Computed values

formula & case & functional & remark & result \\
\hline
bare β-Si3N4(0001) & reaction Hf(NMe2)4 → Hf(NMe2)3* + NMe2* (dissociative adsorption), 1.50 nm² cell & r2SCAN+rVV10 & - & change in zero-point energy on adsorption, before reaction 0.09 eV \\
clean InP(001)-2×4 with mixed dimers & reaction Zn(CH3)2(g) → ZnCH3* + CH3* (dissociative adsorption; ZnCH3 goes to the P atom and CH3 to the In atom) at the two atoms of one dimer (bare In and bare P), 2.77 nm² cell & r2SCAN+rVV10 & - & change in zero-point energy on adsorption, before reaction 0.02 eV; ΔE_ZPE of the product state, referenced to the separated reactants 0.03 eV \\
fluorinated hexagonal wurtzite (P6_3mc) ZnO(10-10) with 11.9 F/nm² & ligand transfer F* + Hhfac → hfac* + HF, which hands hfac to a top Zn atom (originally bonded to 4 F and 1 O), surface area of 1.34 nm² per cell & r2SCAN+rVV10 & the surface is metastable, as it has a lower form & ZPVE correction to the adsorption energy before reaction 0.01 eV; zero-point correction to ΔE_r, non-interacting reactants to non-interacting products -0.11 eV \\
clean Si(001)-2×1 & reaction SbH3(g) → SbH2* + H* (dissociative adsorption; SbH2 goes to the Ge atom and H to the Si atom) at neighbouring atoms of two dimers in one row (bare Si and bare Ge), 2.36 nm² cell & r2SCAN+rVV10 & the adsorbed state is at another site & change in zero-point energy on adsorption, before reaction 0.06 eV \\
fluorine-terminated m-ZrO₂(-111) with a F surface density of 18.0 nm⁻² & ligand transfer F* + GaCl3 → Cl* + GaFCl2, which hands Cl to a top Zr atom (originally bonded to 5 F and 3 O), surface area of 1.33 nm² per cell & r2SCAN+rVV10 & the starting site has a lower form; the surface is metastable, as it has a lower form & ZPVE correction to the adsorption energy before reaction 0.03 eV \\
hydroxylated m-HfO₂(-111) (2.3 terminal OH nm⁻², 2.3 bridging OH nm⁻²) & reaction O-H* + Ru(EtCp)(dmpd) → O-Ru(EtCp)* + Hdmpd (first ligand exchange; dmpd = 2,4-dimethylpentadienyl), A = 1.31 nm² per surface cell & r2SCAN+rVV10 & - & change in zero-point energy on adsorption, before reaction 0.00 eV; change in the reaction energy on including ZPE, for separated reactants going to separated products -0.02 eV \\
silanol-terminated SiO₂(101) in the α-cristobalite structure, α_OH = 4.9 OH/nm² (single silanols only) & reaction O-Ru(C5H5)* + HCOOH → O-Ru(O2CH)* + CpH (co-reactant's ligand exchange; following O-H* + RuCp2 → O-Ru(C5H5)* + CpH; the grafted Ru is bonded to one O and one OH of the surface), A = 1.63 nm² per surface cell & r2SCAN+rVV10 & - & change in zero-point energy on adsorption, before reaction 0.07 eV \\
clean In₀.₅Ga₀.₅As(110) & etch step HCl(g) → Cl (on 1 Ga) + H (on 1 As) (HCl splitting its H-Cl bond, starting over Ga and As), simulation cell of 1.46 nm² & r2SCAN+rVV10 & the alloy is an ordered stand-in & change in zero-point energy upon adsorption, before reaction 0.02 eV; vibrational zero-point correction to the product energy with respect to the infinitely separated reactants 0.05 eV \\
bare hexagonal La2O3(0001) & reaction MoO2Cl2 → MoO2Cl* + Cl* (dissociative adsorption), A = 1.20 nm² per surface cell & r2SCAN+rVV10 & - & change in zero-point energy on adsorption, before reaction 0.05 eV; ΔE_ZPE of the product state, referenced to the separated reactants 0.06 eV \\
α-AlF₃(01-12) at its fivefold-coordinated site & ligand transfer F* + AlCl3 → Cl* + AlFCl2, which hands Cl to a top Al atom (originally bonded to 5 F), surface area of 1.92 nm² per cell & r2SCAN+rVV10 & - & ZPVE correction to the adsorption energy before reaction 0.06 eV \\
pristine MgO(100) surface & ligand transfer O* + Hacac → O-H* + acac*, which hands acac to a top Mg atom (originally bonded to 5 O), surface area of 1.41 nm² per cell & r2SCAN+rVV10 & - & ZPVE correction to the adsorption energy before reaction 0 eV; zero-point contribution to the reaction energy, referenced to the separated reactants and taken to the product -0.01 eV \\
unpassivated Ru(0001) surface & reaction EtSH → SEt* + H* (dissociative adsorption), A = 1.01 nm² per surface cell & r2SCAN+rVV10 & - & change in zero-point energy on adsorption, before reaction 0.05 eV; ΔE_ZPE of the product state, referenced to the separated reactants -0.01 eV \\